First-principles data

When the (11-21) facet of barringerite (Fe2P) (slab: large) is calculated with r2SCAN, the DFT-r2SCAN adsorption energy of atomic fluorine is -0.64 eV.
We ran r2SCAN on the cubic Y11Ni60C6 (110) surface [Im-3m] and found that its DFT-r2SCAN adsorption energy of atomic fluorine is -2.52 eV.
When the cubic Ru9Al7 (110) surface [Pm-3m] (slab: large) is calculated with r2SCAN, the DFT-r2SCAN adsorption energy of atomic fluorine is -1.01 eV.
We ran r2SCAN on tetragonal Sc15Zr21B4C36 [P4/mmm] (slab: large) (remark: −2.49 eV on another face) and found that its DFT-r2SCAN adsorption energy of atomic fluorine is -0.41 eV.